Calculated properties

With optB86b-vdW on r²SCAN geometries, we obtain for Os migration by the vacancy mechanism in ZrC (Fm-3m) (on Zr's site, paired with a vacancy of Zr) (remark: the same calculation in r2SCAN missed its lab check; a lower path may be missing) an activation energy of diffusion at a fixed vacancy concentration of 3.36 eV.

Calculations on the first intermediate in the aqueous cleavage of the Ge-Ge bond of Ge(OH)3-GeH3 (a cluster model of germanium) by NH2O⁻ (3 further explicit waters, etchant at 1 mol/L, associative path; at this point: adduct) with B3LYP-D4/C-PCM yield a Ge-Ge distance (bond to the leaving group) of 2.446 Å.

Calculations on the reaction IrCl(CO)3* → IrCl(CO)2* + CO* on Si-terminated IrSi(011) (axes b < a < c) precovered with 7.6 Cl per nm² (1.57 nm² cell) with harmonic transition-state theory on optB88-vdW//rev-vdW-DF2 (remark: the same calculation in rev-vdW-DF2 missed its lab check on clean surfaces' barriers; a bond is so stretched that an adsorbate may be little more than its pieces; the layer rearranges into a higher form than its reference, and a lower one may exist; an adsorbed state may be short-lived; it may split as it lands; may be too fast, as any rise to the separated fragments isn't counted) yield a log10 of the forward rate constant in s⁻¹ (200 °C) of 6.9, a log10 of the forward rate constant in s⁻¹ (300 °C) of 7.8 and a log10 of the forward rate constant in s⁻¹ (400 °C) of 8.5.

Calculations on the elementary step SiH$_2$Cl$_2$* → SiHCl$_2$* + H* on the Si termination of TaSi$_2$(10$\bar{1}$2) at 15.7 nm⁻² F precoverage (surface cell area 1.53 nm²) with rev-vdW-DF2 (remark: this method missed its lab check on clean surfaces' barriers; the layer has a lower arrangement that the search missed; the surface itself rearranges; counts from the reactant's rearranged layer; the search may have missed a lower arrangement of the layer; may include a further rebuilding of the surface) yield an energy of the transition state relative to the gas-phase reactant of 1.41 eV.

Calculations on a pair made of a Ca atom occupying a Hf lattice site and interstitial Cu (Ca$_{\mathrm{Hf}}$–Cu$_{\mathrm{i}}$) in monoclinic HfO$_2$ (charge +2, spin 1/2, about C1 symmetry, nucleus: Cu with 4 O at 1.80 to 1.83 Å, 1 Ca at 2.56 Å and 1 Hf at 2.60 Å, part of the defect, 3.86 Å from the atom with the most spin) with DD-PBE0 on HSE06 geometries (remark: transition-metal guests' couplings missed their lab check) yield an isotropic ⁶³Cu hyperfine coupling a of -2.22 MHz and an axial ⁶³Cu hyperfine coupling b (A∥ = a + 2b) of 0.21 MHz.

Calculations on gaseous MgPh2 (name: diphenylmagnesium) with binary-encounter-Bethe (BEB) theory on G0W0 levels//ωB97X-D3(BJ) (remark: not checked against measurements) yield a total electron-impact ionization cross section at 70 eV of 32.2 Å², a total electron-impact ionization cross section at 100 eV of 30.7 Å², a total electron-impact ionization cross section at 200 eV of 23.8 Å², a total electron-impact ionization cross section at 500 eV of 13.7 Å² and a total electron-impact ionization cross section at 1000 eV of 8.24 Å².

Calculations on an O atom (of a hydroxyl; neighbours Ga at 1.95 Å (which has 3 O), In at 2.16 Å (5 O); H at 1.015 Å; 1.02 Å from the defect) at interstitial H (charge -1; as a hydroxyl; nearest metals Ga at 2.3 Å, In at 2.4 Å, Ga at 2.6 Å, In at 2.6 Å and In at 3.4 Å) in amorphous indium-gallium oxide (3:1 In:Ga) with HSE06 ΔSCF on r²SCAN geometries (remark: a learned potential made the glass; it may ionize in a larger cell; metals trap two of the electrons, and in HSE06 such forms are almost never as stable as charge +1; without the cell's charged background, about 0.2 eV higher per unit of positive charge) yield a core-level O 1s binding-energy shift (relative to its element's mean in the defect-free film) of 0.32 eV.

With DD-PBE0 on HSE06 geometries, we obtain for a pair made of antisite N on the B sublattice and an O atom occupying a N lattice site (N$_{\mathrm{B}}$–O$_{\mathrm{N}}$) in h-BN (at the measured lattice, charge 0, spin 1/2, about Cs symmetry, nucleus: B with 1 O at 1.37 Å and 2 N at 1.43 to 1.45 Å, 2.9 Å from the atom with the most spin, mean of 2 alike) an isotropic ¹¹B hyperfine coupling a of -0.12 MHz, an axial ¹¹B hyperfine coupling b (A∥ = a + 2b) of 0.69 MHz, a quadrupole coupling eQVzz/h of ¹¹B of 3.70 MHz and a net spin on the atom (in its Voronoi cell) of 0.002 electrons.

Calculations on Si-O bond breaking by H2O in the water-solvated Si(OSiH$_3$)F$_2$-OSiH$_3$ cluster model of SiO$_2$ (in neat water with 6 additional explicit waters, associative route) with LC-ωPBE-D3(BJ)/SMD//B3LYP-D4 (remark: this method missed its lab check) yield a Gibbs energy of the reactant complex relative to the separated reactants (25 °C) of 28.8 kJ/mol, a Gibbs energy of the first transition state relative to the separated reactants (Si-O forms, 25 °C) of 39.3 kJ/mol, a Gibbs energy of the first intermediate relative to the separated reactants (adduct, 25 °C) of 20.7 kJ/mol, a Gibbs energy of the second intermediate relative to the separated reactants (adduct, 25 °C) of 19.4 kJ/mol, a Gibbs energy of the third transition state relative to the separated reactants (Si-O breaks and H transfer, 25 °C) of 45.3 kJ/mol and a Gibbs energy of the product complex relative to the separated reactants (25 °C) of 29.8 kJ/mol.

Calculations on a Pd atom occupying a Sc lattice site (Pd$_{\mathrm{Sc}}$) in ordered Sc$_{0.125}$Al$_{0.875}$N (#8) (ordered alloy) with DD-RSH-CAM yield a distance from the Pd atom to its nearest neighbour, N (charge -3) of 2.17 Å and a displacement of the Pd atom from the lattice site (charge -3) of 0.51 Å.

With r²SCAN, we obtain for an O atom (bonded to 2 In and 1 Zn; 3.48 Å from the defect) at an O vacancy holding one H (charge -1; as H on metal; the missing O was bonded to 2 In and 1 Ga; nearest metals Zn at 1.6 Å, Ga at 1.7 Å, In at 2.3 Å, In at 2.5 Å and In at 3.7 Å) in amorphous In-Ga-Zn-O (In:Ga:Zn = 1:2:1) (remark: not checked against measurements; a learned potential made the glass; metals trap two of the electrons, and in HSE06 such forms are almost never as stable as charge +1; without the cell's charged background, about 0.2 eV higher per unit of positive charge; with the core hole its sign may differ) an initial-state O 1s binding-energy shift (relative to its element's mean in the defect-free film) of -0.57 eV and an initial-state O 1s binding-energy shift (relative to the same atom without the defect) of 0.02 eV.

With HSE06+rVV10 on r²SCAN+rVV10 geometries, we obtain for 1T-TiS$_2$ monolayer, free-standing, with one top-side S point vacancy and one Nb atom (remark: not checked against measurements; a trap on the path costs more to leave; assumes that the spin changes freely) a barrier to pass through the sheet from where it lands (from above) of 0.41 eV and a barrier to pass through the sheet from where it lands (from below) of 0.95 eV.

With PBE0-D3(BJ)//ωB97X-D3(BJ), we obtain for the gas-phase conversion of Ta(CH$_3$)$_3$ClI to Ta(CH$_3$)$_3$I$_2$ via protonolysis by HI with release of HCl (remark: the same calculation in ωB97M-V missed its lab check on activation energies) an activation enthalpy at 298 K (from separated reactants, singlet path) of 45.1 kJ/mol.

Calculations on AlH(CH$_3$)Cl* → AlH(CH$_3$)* + Cl* on the Al-terminated NiAl(100) surface with harmonic transition-state theory on rev-vdW-DF2 (remark: this method missed its lab check on barriers) yield a log10 of the forward rate constant in s⁻¹ (200 °C) of 11.3, a log10 of the forward rate constant in s⁻¹ (300 °C) of 11.6, a log10 of the forward rate constant in s⁻¹ (400 °C) of 11.9, a log10 of the backward rate constant in s⁻¹ (300 °C, per site at unit coverages) of 8.8 and a log10 of the reaction probability per collision from the gas (300 °C) of 0.0.

With HSE, we obtain for Mg_Ga near the a-HfO$_2$/a-InGa$_3$Zn$_2$O$_8$ interface (at a depth of 0.5 Å in amorphous InGa$_3$Zn$_2$O$_8$ from interface 2, 4-fold coordinated by O) (remark: one site in one model) a net spin moment (charge state -1) of 0.00 μB, a length of the Mg atom's shortest bond, to O (charge state -1) of 1.985 Å and an intrinsic atomic orbital (IAO) charge of the Mg atom (charge state -1) of 1.66 e.

Calculations on the Langmuir–Hinshelwood step cyclo[CCHCHCHCHCH](a) + O(a) → cyclo[CCCHCHCHCH](a) + OH(a) over Rh(100) with harmonic transition-state theory on optB88-vdW//rev-vdW-DF2 (remark: the same calculation in rev-vdW-DF2 missed its lab check on barriers) yield a log10 of the forward rate constant in s⁻¹ (200 °C, per site at unit coverages) of 3.9, a log10 of the forward rate constant in s⁻¹ (300 °C, per site at unit coverages) of 5.4, a log10 of the forward rate constant in s⁻¹ (400 °C, per site at unit coverages) of 6.5 and a log10 of the backward rate constant in s⁻¹ (300 °C, per site at unit coverages) of 4.3.